Simulation summary

crystal, symmetry, theory, remark, electron band mass [m_e]
Pb2SbNbO6, Amm2, PBE, doubtful, 0.60
MgS, P63mc, PBE+U, -, 0.26